Calculated properties

| compound | symmetry | theory | intraband plasma frequency [eV] | root mean square (RMS) electron velocity on the Fermi surface [×10⁵ m/s] | figure of merit ρ0λ [×10⁻¹⁶ Ω m²] | ωp,min [eV] | highest plasma frequency ωp in any direction [eV] | best-axis ρλ [×10⁻¹⁶ Ω m²] |
|---|---|---|---|---|---|---|---|---|
| FeSr2O3S | P4/nmm, No. 129 | r2SCAN meta-GGA | 2.24 | 5.04 | 52.6 | 0.48 | 2.72 | 35.7 |